DFT results

gaseous NbF5(NH3); PBE0-D3(BJ); shortest Nb-F distance (centre to ligand): 1.842 Å; longest Nb-F distance (centre to ligand): 1.871 Å; Nb-N distance (centre to ligand): 2.326 Å; intrinsic atomic orbital charge on the central Nb: 2.16 e; Bader charge on the central Nb: 3.13 e